DFT results

Within r2SCAN+rVV10, C14 Fe$_2$Sc is found to have a Sc spin moment of 0.72 μB and a Fe spin moment of 2.46 μB.